formula; case; theory; remark; change in surface dipole moment per simulation cell upon adsorption (positive when its positive end faces outward) [e Å]; shift in the adsorption energy due to zero-point vibrations [eV]; molar entropy of adsorption (harmonic) at 250 °C and 1 bar [J/(mol K)]
Si₀.₅Ge₀.₅(100)-(2×1) with the dangling bond of each dimer atom saturated by one Cl; (tert-butyl)phosphine adsorbed, lateral cell area: 1.22 nm²; r²SCAN+rVV10; "a lower, reacted state exists; one random arrangement of the alloy"; 0.82; 0.07; -180